Calculated properties

DFT-HSE06 run on monoclinic HfO2 (P21/c), Sn on Hf's site next to interstitial O, charge +1, spin 1/2, about C1 symmetry, nucleus: Hf with 8 O at 2.09 to 2.27 Å, 2.16 Å from the atom with the most spin finished: site spin magnetisation (Voronoi-cell integration) = -0.013 electrons, net p-electron spin within the atom's projector augmented-wave sphere = -0.001 electrons, N_d↑ − N_d↓ in the atom's PAW sphere = -0.014 electrons
DFT-HSE06 run on 4H-SiC, vanadium-on-Si substitution complexed with an Al-on-Si substitution, 4H polytype, charge -1, spin 1/2, on the hexagonal site of Si and the quasi-cubic site of Si, about Cs symmetry, nucleus: Si with 4 C at 1.84 to 1.90 Å, 3.11 Å from the atom with the most spin, mean of 2 alike finished: site spin magnetisation (Voronoi-cell integration) = 0.007 electrons, s-orbital spin population in the atom's PAW sphere = 0.003 electrons, net p-electron spin within the atom's projector augmented-wave sphere = 0.004 electrons, N_d↑ − N_d↓ in the atom's PAW sphere = -0.001 electrons